DFT results

Within optB88-vdW//r2SCAN+rVV10, the reaction O-[C4H12NSi]* + Ta(NMe2)5 → O-Ta(NMe2)4* + [C4H12NSi]NMe2 (Ta(NMe2)5 = pentakis(dimethylamido)tantalum) at a full inhibitor layer of bis(dimethylamino)dimethylsilane (bound by SiMe2(NMe2)2 + H* → SiC4H12N* + C2H7N; 2.1 per nm²) on amorphous SiO2 with 4.1 OH per nm² (1.45 nm² cell) (remark: not checked against measurements; one patch of a glass that a learned potential made; the slab has a lower form) is found to have a reaction energy (from the separated reactants to the adsorbed products) of 0.89 eV and a reaction energy (from the separated reactants to the separated products) of 0.19 eV.

The ligand transfer F* + Si(CH3)4 → CH3* + SiF(CH3)3, which hands CH3 to a top Mg atom (originally bonded to 5 F) on (110) surface of MgF2 (1.58 nm² supercell) was studied in r2SCAN+rVV10 (remark: not checked against measurements; the ligand ends on another atom), where its reaction energy (from the separated reactants to the separated products) equals 1.36 eV and its desorption energy of the gaseous product equals 0.44 eV.

AlBrCl2(ads) → AlCl2(ads) + Br(ads) on Al-terminated Al3Ti(110) was studied in rev-vdW-DF2 (remark: this method puts whole depositions too far uphill), where its reaction energy (each species adsorbed separately) equals 0.14 eV.

Within rev-vdW-DF2, H abstraction from adsorbed BHOC(CH3)(CHC(CH3)(O)), giving BOC(CH3)(CHC(CH3)(O))* + H*, on Ru(0001) (remark: not checked against measurements) is found to have a reaction energy (each species adsorbed separately) of 0.05 eV.

Within optB88-vdW//r2SCAN+rVV10, the reaction [C4H9S]* + HfCl4 → Cl* + [C4H9S]HfCl3 at a full inhibitor layer of butanethiol (bound by BuSH + OH* → C4H9S* + H2O; 5.2 per nm²), less one molecule per cell, on amorphous InGaZnO4 with 6.9 OH/nm² (surface cell area 1.16 nm²) (remark: not checked against measurements; one patch of a glass that a learned potential made; the slab has a lower form) is found to have a reaction energy (from the separated reactants to the separated products) of 0.79 eV.

Within optB88-vdW//rev-vdW-DF2, the surface step Al(CH3)2Cl* + CoCl2* → Al(CH3)2Cl2* + CoCl* on the Al/Co-terminated (110) face of CoAl (remark: this method puts whole depositions too far uphill; a bond is so stretched that an adsorbate may be little more than its pieces; a pose with a barely broken bond is lower; the program warned about an electronic state) is found to have a reaction energy (each species adsorbed separately) of -0.63 eV.

Within r2SCAN+rVV10//rev-vdW-DF2, MoOBr_ads → MoO_ads + Br_ads on silicon-terminated tetragonal MoSi2(112) (remark: this method puts whole depositions too far uphill) is found to have a reaction energy (each species adsorbed separately) of 0.23 eV.

Within RPBE//rev-vdW-DF2, the surface reaction Ta(CH3CH(CH2)CH3)Cl4(ads) → TaCl4(ads) + CH3CH(CH2)CH3(ads) on Al-terminated Al3Ta(110) (remark: this method puts whole depositions too far uphill; the program warned about an electronic state) is found to have a reaction energy (each species adsorbed separately) of -0.99 eV.

breakdown of COH already adsorbed on copper (111) into OH* and adsorbed C was studied in r2SCAN+rVV10//rev-vdW-DF2 (remark: not checked against measurements), where its reaction energy (each species adsorbed separately) equals 0.68 eV.

Within r2SCAN+rVV10//rev-vdW-DF2, the step in which adsorbed CH2CCHCCH and adsorbed O react to give adsorbed CHCCHCCH and adsorbed OH on Mo(110) (remark: not checked against measurements) is found to have a reaction energy (each species adsorbed separately) of 0.42 eV.

the decomposition of chemisorbed or physisorbed CH3CH2CHC to surface-bound CH3CHCHC and H on N/Ti-terminated TiN(100) was studied in r2SCAN+rVV10//rev-vdW-DF2 (remark: not checked against measurements), where its reaction energy (each species adsorbed separately) equals 0.70 eV.

CH2CNC* → CH2C* + CN* on Ni(111) was studied in optB88-vdW//rev-vdW-DF2 (remark: not checked against measurements), where its reaction energy (each species adsorbed separately) equals -0.61 eV.

Within HSE06-D3(BJ)//r2SCAN+rVV10, the reaction O-H* + HfCl4 → O-HfCl3* + HCl at a full inhibitor layer of pyridine (bound by pyridine + H* → C5H6N*; 1.4 per nm²) on amorphous TiO2 with 4.1 OH/nm² (surface cell area 1.46 nm²) (remark: not checked against measurements; includes a rearrangement of the surface; one patch of a glass that a learned potential made; the reference layer relaxed to a lower form) is found to have a reaction energy (from the separated reactants to the separated products) of -0.59 eV.

Within rev-vdW-DF2, the bond scission of adsorbed CH3I that gives CH3* and I* on rhodium (111) (remark: not checked against measurements) is found to have a reaction energy (each species adsorbed separately) of -1.40 eV.

the decomposition of chemisorbed or physisorbed HCN to surface-bound CH and N on Al/Ir-terminated IrAl(110) was studied in optB88-vdW//rev-vdW-DF2 (remark: not checked against measurements), where its reaction energy (each species adsorbed separately) equals 0.32 eV.

Within HSE06-D3(BJ)//r2SCAN+rVV10, the reaction SiMe2(C2H4CF3)(NMe2) → SiMe2(C2H4CF3)* + NMe2* (SiMe2(C2H4CF3)(NMe2) = (dimethylamino)dimethyl(3,3,3-trifluoropropyl)silane) on amorphous Al2O3 with 7.2 OH per nm² (1.11 nm² cell) (remark: not checked against measurements; one patch of a glass that a learned potential made; other bonds change too; the slab has a lower form) is found to have a reaction energy (from the separated reactants to the adsorbed products) of 0.02 eV.

the surface reaction SiCl3N(C(CH3)(NCH3))(CH3)(ads) → SiCl2N(C(CH3)(NCH3))(CH3)(ads) + Cl(ads) on δ-Ni2Si(100) (Ni termination, b < a < c setting) was studied in RPBE//rev-vdW-DF2 (remark: not checked against measurements; a lower, chelated state may have been missed), where its reaction energy (each species adsorbed separately) equals -1.22 eV.

The reaction AsH3(g) → AsH2* + H* (dissociative adsorption; AsH2 goes to the Si atom and H to the Sb atom) at the two atoms of one dimer (bare Si and bare Sb) on bare Si(001)-2×1 surface (2.36 nm² supercell) was studied in RPBE//r2SCAN+rVV10 (remark: not checked against measurements), where its reaction energy (from the separated reactants to the product) equals -0.20 eV and its reaction energy (from the separated reactants to the product, at the best site found) equals -0.47 eV.

The reaction Ga(C2H5)3(g) → Ga(C2H5)2* + C2H5* (dissociative adsorption) at the two atoms of one dimer (bare Si and bare Si) on Cl/Si(001)-(2×1), Cl-covered everywhere but the reaction site (2.36 nm² supercell) was studied in RPBE//r2SCAN+rVV10 (remark: not checked against measurements), where its reaction energy (from the separated reactants to the product) equals -1.22 eV.

dissociation of adsorbed CH3O into adsorbed CH3 and an adsorbed O atom on Si-terminated PtSi(011) (axes b < a < c) was studied in RPBE//rev-vdW-DF2 (remark: not checked against measurements; the surface itself rearranges), where its reaction energy (each species adsorbed separately) equals -0.51 eV.

Within r2SCAN+rVV10//rev-vdW-DF2, the reaction H2* → 2 H* on Al/Ni-terminated NiAl(110) precovered with 12.8 Al per nm² (supercell area of 0.94 nm²) (remark: not checked against measurements) is found to have a reaction energy (each species adsorbed separately) of -0.25 eV.

The reaction Si-N + H2O → Si-OH + H-N of one molecule with one Si-N bond in a-SiOCN (11 at.% H, Si40O40N18C10H14 supercell) (for a single 1.68 Å bond selected for its low transition-state energy, attacked Si coordinated by 3 O and 1 N, leaving N by 1 H and 2 Si at 118° and 125° to that bond) was studied in rev-vdW-DF2 on r2SCAN+rVV10 geometries (remark: the same calculation in r2SCAN+rVV10 missed its lab check on reaction energies; the glass is a bond-switching model; the attacked bond doesn't fully break), where its reaction energy (from the free gas and the empty glass, negative if favourable) equals -0.92 eV.

The reaction Cl* + H* → HCl(g) (recombinative desorption) at the two atoms of one dimer (Si-Cl and Si-H) on H-terminated Si(001)-(2×1) apart from the reaction site, with one Ga atom in the nearest equivalent top-layer site not bonded to the reaction site (Ga left uncapped by H, simulation cell 2.36 nm² in area) was studied in HSE06-D3(BJ)//r2SCAN+rVV10 (remark: not checked against measurements), where its reaction energy (to the separated products) equals 2.99 eV, its reaction energy (to the adsorbed products, before desorption) equals 2.69 eV and its desorption energy of the gaseous product equals 0.29 eV.

scission of chemisorbed SiH2N(CH3)2 into adsorbed N(CH3)2 and adsorbed SiH2 on CsCl-type RuSi(110) with Ru/Si termination was studied in RPBE//rev-vdW-DF2 (remark: not checked against measurements), where its reaction energy (each species adsorbed separately) equals 1.01 eV.

Within rev-vdW-DF2//r2SCAN+rVV10, the etch step *OH + *OH → *O + H2O(g) (H2O forming from OH and a neighbouring OH; once the site has reacted with 2 HBr) on bare monoclinic HfO2(001) (1.06 nm² cell) (remark: not checked against measurements; the initial surface may have a lower form; the product is barely a minimum; the surface is metastable, as it has a lower form) is found to have a reaction energy (to the adsorbed products, before desorption) of 1.28 eV.

Within rev-vdW-DF2, the reaction Ti(CH3CH(CH3)O)3* → Ti(CH3CH(CH3)O)2* + CH3CH(CH3)O* on Si-terminated C54-TiSi2(111) (remark: this method puts whole depositions too far uphill) is found to have a reaction energy (each species adsorbed separately) of 0.46 eV.

the decomposition of chemisorbed or physisorbed CH3CCHC(CH2)O to surface-bound CH3CCHCCH2 and O on Co/Si-terminated CoSi(100) was studied in rev-vdW-DF2 (remark: not checked against measurements), where its reaction energy (each species adsorbed separately) equals -0.41 eV.

Within rev-vdW-DF2//r2SCAN+rVV10, the etch step (*Ge)2(*GeH)SiH + F2(g) → (*Ge)2SiHF + *GeHF (F2 breaking the Si-Ge dimer bond) on (100)-(2×1) Si0.5Ge0.5 with one H on each dimer atom (reactant-state bonds at one Si centre: r(Si–H) = 1.49 Å, r(Si–Ge) = 2.38/2.39/2.44 Å, cell area = 1.22 nm²) (remark: not checked against measurements; one random arrangement of the alloy) is found to have a reaction energy (from the separated reactants to the product) of -6.72 eV and a reaction energy (from the separated reactants to the product, at the best site found) of -6.88 eV.

the reaction Co(CH3)Cl* + H* → CoCl* + CH4* on Co(0001) was studied in r2SCAN+rVV10//rev-vdW-DF2 (remark: this method puts whole depositions too far uphill), where its reaction energy (each species adsorbed separately) equals 0.18 eV.

Within ωB97M-V//r2SCAN+rVV10, the reaction OH* → O* + H* (decomposition of an adsorbed fragment; the group's H moves to a surface N atom that is three or more bonds from its site, and its O atom bonds to a surface Ga atom that is two bonds from its site) at two bonded surface atoms (Ga-OH and N-H) on otherwise clean GaN(10-10) (1.32 nm² cell) (remark: not checked against measurements) is found to have a reaction energy of 0.88 eV and a reaction energy (to the product, at the best site found) of 0.41 eV.

Within optB88-vdW//rev-vdW-DF2, the bond scission of adsorbed W(C6H6)2 that gives W(C6H6)* and C6H6* on Si-terminated WSi2(112) with the tetragonal crystal structure (remark: this method puts whole depositions too far uphill) is found to have a reaction energy (each species adsorbed separately) of -3.41 eV.

Within r2SCAN+rVV10//rev-vdW-DF2, dissociation of adsorbed SiCl2F2 into adsorbed SiCl2F and an adsorbed F atom on Si-terminated IrSi(011) (axes b < a < c) (remark: not checked against measurements) is found to have a reaction energy (each species adsorbed separately) of -1.66 eV.